formula  symmetry  functional  surface energy by the RPA [J/m²]
tetragonal Hf₂Zn  I4/mmm  RPA on RPBE's orbitals, for r2SCAN's lowest face  1.82